Simulation summary

Q: What does HSE06-D3(BJ)//r2SCAN+rVV10 give for the reaction In* + 3 F* + SiCl4(g) → In vacancy + InF2Cl(g) + SiFCl3(g) at a top In atom (originally bonded to 3 O and 3 F) on fluorinated bixbyite In2O3(111) with 3.4 F/nm² (1.78 nm² cell) (remark: r2SCAN+rVV10 missed its lab check on which materials etch)?
A: The overall reaction energy per atom removed is 5.01 eV.

Q: What does r2SCAN ΔSCF on r2SCAN+rVV10 geometries give for a C atom (in CH3; bonded to 3 H, and to 3 Cu of the surface) of the adsorbed product of the step SiMe3* → SiMe2* + Me* (earlier: SiMe3(NMe2) dissociates at its bond to NMe2) on pristine copper (111) substrate (coverage 1.14 per nm²) (remark: not checked against measurements; the product may have lower forms)?
A: The core-level C 1s binding-energy shift (relative to C bonded to 3 H and Si in gaseous SiMe3(NMe2), after adding the adsorbate-free surface's work function) is -1.12 eV, the initial-state part of the C 1s shift (relative to C bonded to 3 H and Si in gaseous SiMe3(NMe2), after adding the adsorbate-free surface's work function) is 2.10 eV and the final-state (screening) part of the C 1s shift (relative to C bonded to 3 H and Si in gaseous SiMe3(NMe2), after adding the adsorbate-free surface's work function) is -3.22 eV.

Task: estimate the RPBE-D3//r2SCAN+rVV10 result for Zr(NMe2)4 adsorbed on fluorinated α-Al2O3(0001), with 15.3 bridging F per nm² (coverage 0.73 per nm², intact) (remark: not checked against measurements).
Answer: adsorption energy (negative if bound) -0.63 eV

Q: What does rev-vdW-DF2 give for C2H6(ads) on Mo(111)?
A: The zero-point energy change on adsorption is 0.01 eV, the net Bader charge on the adsorbate is -0.05 e, the work function change on adsorption (one adsorbate per 1.2 nm²) is -0.35 eV and the highest harmonic wavenumber of the adsorbate is 3015 cm-1.

Q: What does r2SCAN ΔSCF on r2SCAN+rVV10 geometries give for a Si atom (bonded to N and 3 C) of intact adsorbed trimethyl(pyrrolidino)silane on Ru(0001), with a quarter layer of O in hcp hollows (2×2) (coverage 0.99 per nm²) (remark: not checked against measurements)?
A: The initial-state part of the Si 2p3/2 shift (relative to Si bonded to N and 3 C in gaseous SiMe3(NC4H8), after adding the adsorbate-free surface's work function) is 1.59 eV.

Task: estimate the rev-vdW-DF2//r2SCAN+rVV10 result for the reaction O-H* + O-GaEt2* → (O)2GaEt* + C2H6 (later ligand exchange; following O-H* + GaEt3 → O-GaEt2* + C2H6; the grafted Ga is bonded to one O and one OH of the surface) on hydroxylated β-Ga2O3(010), with 5.8 terminal OH and 5.8 bridging OH per nm² (1.37 nm² cell) (remark: r2SCAN+rVV10 missed its lab check on barriers).
Answer: activation barrier 0.66 eV and reverse barrier (from the adsorbed products) 1.29 eV

Q: What does rev-vdW-DF2 give for the band of the skeletal bend at N bonded to two C and Hf (mixed with the skeletal bend at Hf bonded to five C, two N and Si; motion of the slab's own bonds; 2 modes per cell) at the reacting site after the step Si-H* + HfCp(NMe2)3 → Si-Hf(C5H5)(NMe2)2* + HNMe2 on H-passivated Si(100)-2×1 surface made up of H–Si–Si–H dimers (1.2 nm² cell) (remark: not checked against measurements; the product may have lower forms; less sure, as it couples to atoms that were held)?
A: The infrared intensity (per cell, field normal to the surface) is 2.3 km/mol.

Q: What does r2SCAN meta-GGA give for Ru occupying Al sites at a symmetric tilt boundary in CsCl-type RuAl (Σ = 5, boundary plane (310), tilt axis [001]) (1.18 solute atoms per nm²)?
A: The shortest Ru-Al distance is 2.39 Å, the shortest Ru-Ru distance is 2.63 Å, the Bader charge of the Ru solute is -0.90 e and the expansion normal to the boundary, relative to the clean one is 0.00 Å.

Q: What does r2SCAN meta-GGA give for an O atom (neighbours Ga at 1.83 Å (which has 4 O), Ga at 1.89 Å (4 O), Ga at 1.97 Å (5 O); 2.29 Å from the defect) at an O vacancy holding one H (charge +1; as H on metal; the missing O was bonded to 4 Ga; nearest metals Ga at 1.8 Å, Ga at 2.0 Å, Ga at 2.2 Å, Ga at 2.2 Å and Ga at 3.3 Å) in amorphous oxide of In and Ga in the atomic ratio 1:2 (remark: such values missed their lab check; a learned potential made the glass)?
A: The quadrupole coupling C_Q of ¹⁷O is 5.45 MHz and the field-gradient asymmetry η is 0.23.

Task: estimate the scalar-relativistic MP2 result for an isolated pair of neutral S and Hg atoms (lowest electronic state found, relative to the separate atoms) (remark: not checked against measurements).
Answer: interaction energy (1.1 Å apart) 88.53 eV, interaction energy (1.2 Å apart) 56.57 eV, interaction energy (1.3 Å apart) 36.17 eV, interaction energy (1.4 Å apart) 22.85 eV, interaction energy (1.5 Å apart) 14.09 eV and interaction energy (1.6 Å apart) 8.352 eV

Task: estimate the HSE06 hybrid DFT result for B incorporated on the C sublattice in Si2CN4 in Aea2 (remark: not checked against measurements).
Answer: zero phonon line (electron capture at charge 0) 4.18 eV, relaxation energy (electron capture at charge 0) 0.71 eV, mean phonon energy (electron capture at charge 0) 105 meV, lower bound on the Huang Rhys factor (electron capture at charge 0) 6.8, classical barrier to nonradiative capture (electron capture at charge 0) 4.22 eV and emission peak if radiative (electron capture at charge 0) 3.47 eV

Task: estimate the r2SCAN meta-GGA result for an extra Li atom in organosilicate glass (SiCOH) with CH2 as a quarter of its bridges (charge +1, mean over cells) (remark: not checked against measurements; the glass is a bond-switching model).
Answer: barrier to migrate 10 Å from its lowest site 0.67 eV